Computed values

- H$_{2}$Hf$_{2}$I$_{2}$SeTe [Pm, No. 6]: r2SCAN+D3(BJ) energy of mixing from HfTeHI and HfSeHI in the R3m structure 2.878 meV/atom